First-principles data

DD-r2SCAN predicts that the complex formed by platinum on a lattice site and germanium on a lattice site in diamond cubic Si (total spin moment of 0 μB in the 0 charge state and 1 μB in the -1 charge state) (remark: the spin is unsure; the pair isn't bound at some charges; such values missed their lab check) has a vertical emission energy if radiative (electron capture at charge 0) of 0.12 eV, a vertical photoionization energy (electron release from charge -1) of 0.38 eV, a vertical emission energy if radiative (hole capture at charge -1) of 0.77 eV and a vertical photoionization energy (hole release from charge 0) of 1.03 eV.

r2SCAN with semicore states gives an O atom (bonded to 4 In at 2.10 to 2.41 Å) in a-InZnO (In:Zn = 5:1) (defect-free, melt-quenched sample 7) (remark: such values missed their lab check; a learned potential made the glass; the sign means little, as η is near 1) a quadrupole coupling C_Q of ¹⁷O of 3.15 MHz.

r2SCAN on HSE06 geometries gives the complex formed by a tungsten-for-hafnium substitution and a calcium-for-hafnium substitution in monoclinic HfO2 (+1 charge state, S = 1/2, symmetry close to C1) (remark: this charge is never the stable one) a net spin on all the Ca atoms of 0.00 electrons, a net spin on all the Hf atoms of -0.04 electrons, a net spin on all the O atoms of 1.04 electrons and a net spin on all the W atoms of 0.00 electrons.

DFT (PBEsol) gives the polar Pca2₁ phase of Hf0.5Zr0.5O2 with 12.5 cat.% La and compensating vacancies on 3.12% of O sites (ε_xx = ε_yy = +2% referred to the polar phase's (001) plane, this phase's own lowest-energy orientation, one SQS realization, Hf14Zr14La4O62) (remark: not checked against measurements; the best-oriented polar phase is strongly distorted) a shortest edge of the pseudocubic cell of 5.052 Å, a middle edge of the pseudocubic cell of 5.208 Å and a longest edge of the pseudocubic cell of 5.384 Å.

transition-state theory on RPBE with r2SCAN+rVV10's prefactor gives one Hf adatom at the triangular-microfaceted B step of the Al(111) surface (remark: the same calculation in r2SCAN+rVV10 missed its lab check on barriers; the adatom is metastable, as it's lower once it enters or rearranges the surface; the prefactor is assumed, and may be tenfold off; only a scale, as the barrier is under 3 kT) a rate per path of descending the step by exchange (25 °C) of 5.2e+11 s⁻¹, a rate per path of descending the step by exchange (100 °C) of 6.7e+11 s⁻¹, a rate per path of descending the step by exchange (250 °C) of 9e+11 s⁻¹ and a rate per path of descending the step by exchange (400 °C) of 1.1e+12 s⁻¹.

rev-vdW-DF2 gives NH2NH adsorbed on Ru(10-15) precovered with 2.4 Me-amd per nm² (1.69 nm² cell, Me-amd: N,N'-dimethylacetamidinate) a shortest bond from adsorbate N to surface Ru of 2.11 Å, a N-H bond length within the adsorbate of 1.03 Å and a N-N bond length within the adsorbate of 1.45 Å.

LAK on r2SCAN geometries predicts that an H atom (of a hydroxyl; nearest O at 0.982 and 2.07 Å; its O has Ga at 1.93 Å (which has 4 O), Zn at 2.06 Å (4 O), In at 2.31 Å (6 O)) at interstitial H (charge +1; as a hydroxyl; nearest metals Ga at 2.4 Å, Zn at 2.5 Å, Ga at 2.7 Å, Zn at 2.8 Å and In at 2.9 Å) in amorphous 1:1:2 indium-gallium-zinc oxide (remark: such values missed their lab check, which had only other elements; a learned potential made the glass) has a quadrupole coupling C_Q of ²H of 0.246 MHz and a field-gradient asymmetry η of 0.01.

LAK on r2SCAN geometries gives an O atom (bonded to 3 In and 1 Ga; 3.56 Å from the defect) at interstitial H (charge +1; as a hydroxyl; nearest metals In at 2.6 Å, In at 2.7 Å, In at 2.7 Å, Ga at 2.8 Å and In at 3.0 Å) in amorphous 3:2:1 indium-gallium-zinc oxide (remark: such values missed their lab check; a learned potential made the glass) a quadrupole coupling C_Q of ¹⁷O of -3.63 MHz.

ωB97M-V//ωB97X-D3(BJ) gives the gas-phase ligand exchange ZrCl4 + SiF4 → ZrCl3F + SiClF3 (remark: not checked against measurements) a reaction enthalpy at 298 K of 29.5 kJ/mol, a Gibbs energy of reaction at 100 °C and 1 bar of 19.8 kJ/mol, a Gibbs energy of reaction at 200 °C and 1 bar of 16.9 kJ/mol, a Gibbs energy of reaction at 300 °C and 1 bar of 13.9 kJ/mol and a Gibbs energy of reaction at 400 °C and 1 bar of 10.8 kJ/mol.

rev-vdW-DF2 gives the reaction MoCp(CO)2(NO)* → MoCp(CO)(NO)* + CO* on Mo(321) precovered with 10.8 NH per nm² (surface cell area 1.67 nm²) (remark: this method missed its lab check on clean surfaces' barriers; the surface itself rearranges; an adsorbed state may be short-lived; it may split as it lands; the saddle has no imaginary mode on a rigid slab; an earlier saddle may be higher; the top lies below the separated reactants or products) an activation barrier from the adsorbed reactant of -0.10 eV.

r2SCAN+rVV10 gives an unsupported 10-cation-layer (110) film of zinc-blende GaN (space group F-43m) (orientation referred to a 4.5 Å × 4.5 Å × 4.5 Å cell, 2×2 periodic cell, after adsorption of 3 HF per 57 Å² on each face) (remark: the same calculation in HSE06 missed its lab check; sensitive to the arrangement of H; the k-mesh can miss a band edge) an ionisation energy (from the bulk band edge, mean of both faces) of 7.45 eV.

r2SCAN meta-GGA gives the complex formed by a scandium-for-silicon substitution and a chlorine-for-carbon substitution in 4H-SiC (P63mc) (lowest-energy configuration for each charge state) (remark: not checked against measurements) a lowest principal value of the elastic dipole (positive if it expands the crystal) (charge +1, Fermi level at the valence band top) of 11.5 eV, a middle principal value of the elastic dipole (positive if it expands the crystal) (charge +1, Fermi level at the valence band top) of 36.2 eV and a highest principal value of the elastic dipole (positive if it expands the crystal) (charge +1, Fermi level at the valence band top) of 37.6 eV.

optB88-vdW on rev-vdW-DF2 geometries predicts that an ordered monolayer of the sulfonic acid C8H18O3S (R-SO3H → RSO3* + ½ H2, R = octyl) on bare Ni(111) (3.85 molecules per nm², 1 per cell) (remark: not checked against measurements) has a reaction energy per molecule (from the uncoated surface and the gas, negative if favourable) of -2.01 eV.

r2SCAN meta-GGA gives Hf migration by the vacancy mechanism in Ni2Al3 (P-3m1) (starting from Hf on Ni's site and a vacancy of Ni, whose lowest pair has Hf moved to Al's site, rich limits set by the pure elements or spontaneous vacancies, ignoring other compounds) (remark: this method missed its lab check; may not be converged with the cell's size; an upper bound; diffusion in real samples may be far faster) an activation energy of diffusion with equilibrium vacancies (Ni-rich) of 2.81 eV and an activation energy of diffusion with equilibrium vacancies (Al-rich) of 1.21 eV.

HSE06 on r2SCAN+rVV10 geometries gives the polar Pca2₁ phase of ZrO2 with 3.12 cat.% Zn and compensating vacancies on 1.56% of O sites ((001)-oriented film at 0% epitaxial strain, biaxial, one Zr31ZnO63 special quasirandom structure, uniform switching through the Pbcm phase, oxygen ions passing through the cation planes) a calculated band gap (at the transition state) of 4.80 eV.

r2SCAN with half a core hole predicts that the O atom (of those within 4 Å) whose 1s level changes most at an O vacancy (charge 0) in amorphous 1:3:6 indium-gallium-zinc oxide (remark: such values missed their lab check; a learned potential made the glass; some sites may ionize in a larger cell; some sites include a lasting rearrangement of the glass) has a scatter (1σ) of the shift of the centroid of the O K-edge absorption (over 33 sites) of 0.16 eV, a shift of the centroid of the O K-edge absorption (relative to the same atom without the defect, mean over the 3 sites where it's bonded to 1 Ga and 2 Zn) of -0.11 eV, a shift of the centroid of the O K-edge absorption (relative to the same atom without the defect, mean over the 9 sites where it's bonded to 1 Ga and 3 Zn) of -0.10 eV, a shift of the centroid of the O K-edge absorption (relative to the same atom without the defect, mean over the 5 sites where it's bonded to 1 In, 1 Ga and 2 Zn) of -0.27 eV and a shift of the centroid of the O K-edge absorption (relative to the same atom without the defect, mean over the 3 sites where it's bonded to 1 In and 3 Zn) of -0.16 eV.

PBEsol ΔSCF on r2SCAN+rVV10 geometries predicts that a C atom (in C9H24N3Zr; bonded to 3 H and C; one of 3 alike) of the adsorbed product of the step N-H* + Zr(NEtMe)4 → N-Zr(NEtMe)3* + HNEtMe on (0001)-oriented β-Si3N4 with surface concentrations of 6.0 × 10¹⁴ NH2/cm² and 6.0 × 10¹⁴ NH/cm² (surface coverage 0.67 nm⁻²) (remark: not checked against measurements; the product may have lower forms) has a core-level C 1s binding-energy shift (relative to C bonded to 3 H and C in gaseous Zr(NEtMe)4) of -1.22 eV.

r2SCAN meta-GGA predicts that copper-doped ZnTe (F-43m) with a dopant concentration of 5.6×10²⁰ atoms/cm³ (3.12% of the zinc replaced) (ordered neutral dopants, r2SCAN+rVV10 lattice parameters of the pristine host, spin-orbit coupling neglected) (remark: not checked against measurements) has a Fermi level below the valence band edge (undoped host with as many holes in rigid bands) of 0.160 eV and a density of states at the Fermi level (undoped host with as many holes in rigid bands) of 5.3e+21 per eV per cm³.

HSE06 hybrid DFT gives gallium on the aluminum site near the Al2O3/GaN(0001) interface (0.9 Å from the N-face GaN (000-1) interface (interface 2) into the amorphous Al2O3, bonded to 1 N + 3 O) (remark: one site in one model; shallow levels aren't counted) a stable charge across the gap of GaN of 0.00 e.

CCSD(T)//ωB97X-D3(BJ) predicts that the gas-phase dissociation PhNMe2 → Ph + NMe2 (parent molecule: N,N-dimethylaniline) (remark: not checked against measurements) has a bond dissociation energy at 0 K of 4.01 eV.

r2SCAN+rVV10 gives the reaction Si-C + H2 → Si-H + H-C of one molecule with one Si-C bond in a-SiCN:H (21 at.% H, Si46N32C26H28) (at one 1.9 Å bond picked for a low product, with the attacked Si bonded to 2 N and 2 C, and the leaving C to 3 Si at angles of 110° and 117° to the bond, at the transition state) (remark: the glass is a bond-switching model; other bonds change too) a Bader charge of the attacked Si of 2.80 e, a Bader charge of the leaving C of -2.56 e, a Bader charge of the molecule's attacking H of 0.04 e and a Bader charge of the transferred H of -0.14 e.

optB88-vdW//rev-vdW-DF2 predicts that the reaction Rh(cyclo[CH2CH2CHCHCH2CHCHCH])(Cp)* → Rh(Cp)* + cyclo[CH2CH2CHCHCH2CHCHCH]* on Rh(100) (remark: the same calculation in rev-vdW-DF2 missed its lab check; an adsorbate's ring lies on the surface, and has nearly left its metal; close to its periodic image, so may depend on the cell's size; DFT didn't follow the whole path; an earlier saddle may be higher) has an activation barrier from the adsorbed reactant of 0.44 eV.

r2SCAN meta-GGA gives an additional W atom in phosphosilicate glass (PSG) containing one P atom for every eight Si atoms (average of the lowest-energy sites of the cells) (remark: not checked against measurements; the glass is a bond-switching model) a transition level above valence band (+3/+2) of 0.62 eV, a transition level above valence band (+2/+1) of 1.08 eV and a transition level above valence band (+1/0) of 1.94 eV.

RPBE on r2SCAN geometries gives a hafnium-for-silicon substitution in NiSi (Pnma) (remark: not checked against measurements) a solution energy (against bulk Hf and bulk Si) of 0.72 eV.

r2SCAN meta-GGA gives GaN in the NaCl (B1) structure containing 8.33% lithium and 16.7% titanium on the metal sites (0 GPa, Ga36Ti8Li4N48 quasirandom supercell, single configuration) (remark: the same calculation in r2SCAN+rVV10 missed its lab check) an energy relative to the wurtzite phase of 558.5 meV per formula unit.

PBEsol on HSE06 geometries predicts that As on C's site next to N on C's site in C (Fd-3m) (charge +1, spin 1/2, about Cs symmetry, nucleus: As with 1 N at 1.71 Å and 3 C at 1.77 to 1.78 Å, part of the defect, 2.71 Å from the atom with the most spin) has a quadrupole coupling eQVzz/h of ⁷⁵As of 108 MHz and a net spin on the atom (in its Voronoi cell) of 0.009 electrons.

r2SCAN meta-GGA predicts that Na substituting for Cd at the Te core of a 30° Shockley partial in CdTe (F-43m) (Burgers vector 1/6⟨112⟩ on the (111) glide plane, line ∥ ⟨110⟩, lowest core energy found, defect spacing 18.5 Å along the line) has a distance from Na to its nearest atom (in the bulk, charge -1) of 2.95 Å and a Löwdin charge of Na (in the bulk, charge -1) of 0.60 e.

r2SCAN meta-GGA predicts that a free-standing 2.2 nm thick (100) film of TaN (Fm-3m) (10 atomic layers) has a relaxed interlayer spacing (layers 1 and 2 from the top) of 2.245 Å, a relaxed interlayer spacing (layers 2 and 3 from the top) of 2.251 Å and a relaxed interlayer spacing (layers 3 and 4 from the top) of 2.269 Å.

r2SCAN on PBEsol geometries predicts that randomly distributed O interstitials in TiSi2 (Cmcm) (c = 12.1/100 per lattice site) (remark: the interstitials may not be on their most stable site; a cell changed shape, which a film might not allow) has a change in energy per interstitial (if begun instead on the site that a later DFT search found) of 0.05 eV.

r2SCAN+rVV10 gives tetragonal (P42/nmc) Hf0.5Zr0.5O2 doped with Sr on 3.12% of the cation sites, with compensating vacancies on 1.56% and uncompensated vacancies on 1.56% of the O sites (0 GPa, Zr16Hf15SrO62 quasirandom supercell, single configuration) (remark: the tetragonal cell is distorted, and is tetragonal only on average) a mean Born effective charge of Sr of 2.60 e, a mean Born effective charge of Hf of 5.30 e, a mean Born effective charge of Zr of 5.23 e and a mean Born effective charge of O of -2.67 e.

DD-r2SCAN gives a carbon-for-lanthanum substitution in hexagonal La2O3 (P-3m1) (total spin moment of 2 μB in the +3 charge state and 1 μB in the +2 charge state) (remark: the same atoms are lower as another defect; the host also self-traps holes; such values missed their lab check) a vertical photoionization energy (hole release from charge +3) of 2.26 eV.

PBEsol on r2SCAN+rVV10 geometries predicts that a t-ZrO2 (001) slab in vacuum (P42/nmc, 4 cation layers) (indexed with a = 3.6 Å, b = 3.6 Å, c = 5.2 Å, coverage of 2 H2O per 26 Å² on each surface) (remark: the same calculation in r2SCAN+rVV10 missed its lab check; it may have no barrier to the lower form; only metastable) has a surface energy (mean of both faces, relative to the crystal and free H2O at 0 K) of -0.06 J/m2 and an energy change from the bare film (per H2O taken up, negative if favorable) of -1.125 eV.